Computed values

Calculations on KAsTeS in Cc with DD-r²SCANH with spin-orbit coupling yield a theoretical band gap of 1.29 eV.